[PBEsol+D3] ordered In₀.₄Ga₀.₆Sb (I4̄m2, tetragonal): volume = 30.9 Å³/atom
[rVV10] BiSbSeTe₂ (P2/m, monoclinic), +1.5% strain along the [010] axis, no transverse cell relaxation: energy relative to the unstrained cell = 1.652 meV/atom, uniaxial stress, positive in tension = 1.053 GPa
[BEEF-vdW] KLaSn2O6 (Imm2): hole mass (harmonic mean over directions) = 1.886 m_e
[MACE-MPA-0 (machine-learned potential)] ordered Mg₀.₂₅Hg₀.₇₅S₀.₅Te₀.₅ (R3m, rhombohedral), ε_biax = -2% in the (0001) plane: volume = 30.7 Å³/atom
[DFT-PBEsol] AuBiW2O8 (P-1): lowest optical phonon at the zone centre (negative if imaginary) = 44.54 cm⁻¹, mean electronic relative permittivity = 6.326, long-wavelength refractive index (mean over directions) = 2.515
[DFT-HSE06] Au₂BaO₄ (I4₁/a, tetragonal): energy of formation = -1.01 eV/atom
[TM] YTaN2 (P63/mmc): volume = 12.0 Å³/atom
[DFT (LDA)] Al₃AuSr (I4mm, tetragonal): volume = 20.5 Å³/atom